DFT results

r2SCAN meta-GGA gives GdSeF (P4/nmm, no. 129) a hole mass (harmonic mean over directions) of 0.413 m_e, a shear modulus (Hill average) of 50.85 GPa, a Young's modulus (Hill average) of 130.0 GPa, an elastic constant C11 of 162.5 GPa, an elastic constant C12 of 69.48 GPa and an elastic constant C13 of 70.59 GPa.

r2SCAN meta-GGA gives Rb2HgSe2 (I4/mmm, no. 139) a hole mass (harmonic mean over directions) of 1.144 m_e.

DFT (PBEsol) gives CsRbAu2F8 (Imm2) (remark: doubtful: two programs disagree under PBEsol) a hole mass (harmonic mean over directions) of 2.855 m_e.

r2SCAN-L gives BeMgCd2TeSe3 (Cm, no. 8) a hole mass (harmonic mean over directions) of 0.389 m_e and an energy of mixing from BeMgCd2Te4 and BeMgCd2Se4 in the P-42m structure of 13.26 meV/atom.

BLYP gives SrY2O4 (Fd-3m, no. 227) a hole mass (harmonic mean over directions) of 1.549 m_e.

r2SCAN meta-GGA predicts that CsLiHgSe2 (I-4m2, no. 119) has a hole mass (harmonic mean over directions) of 0.469 m_e.

AM05 gives Li2SiN2 (I4/mmm, no. 139) a hole mass (harmonic mean over directions) of 1.352 m_e, an elastic constant C11 of 52.50 GPa, an elastic constant C12 of 22.94 GPa, an elastic constant C13 of 36.57 GPa and an elastic constant C33 of 135.9 GPa.

rMS-RPBEl predicts that Zn4Mg2Se4TeS (Cm, no. 8) (remark: doubtful) has a hole mass (harmonic mean over directions) of 0.509 m_e.

DFT (PBEsol) gives MgCd5ZnTe7 (R3m, no. 160) a hole mass (harmonic mean over directions) of 0.195 m_e, a shear modulus (Hill average) of 14.46 GPa, a Young's modulus (Hill average) of 38.84 GPa, an elastic constant C11 of 63.87 GPa and an elastic constant C12 of 31.21 GPa.

r2SCAN meta-GGA predicts that La3NOSeS (Cm) (remark: doubtful) has a hole mass (harmonic mean over directions) of 1.606 m_e.

DFT (PBEsol) predicts that Ba4SSe3 (Pmmm) has a hole mass (harmonic mean over directions) of 0.479 m_e, a shear modulus (Hill average) of 23.53 GPa, a Young's modulus (Hill average) of 59.41 GPa, a Poisson's ratio (Hill average) of 0.262 and a longitudinal speed of sound in a polycrystal of 3.839 km/s.

DFT-LDA gives Rb2AuBr (R-3m) (remark: doubtful) a hole mass (harmonic mean over directions) of 3.353 m_e.